Computed values

crystal & system & functional & remark & work function Φ [eV] & work function change relative to the unmodified surface [eV] \\
\hline
O adsorbed on clean Pd(111), coverage 22.9 nm⁻² & 0.79 nm^2 surface supercell & rev-vdW-DF2//r2SCAN+rVV10 & a rebuilt layer, which a real surface needn't reach; its electronic state is in doubt; r2SCAN+rVV10 missed its lab check on level shifts; r2SCAN+rVV10's magnetism here may be an artefact & 6.33 & 0.83 \\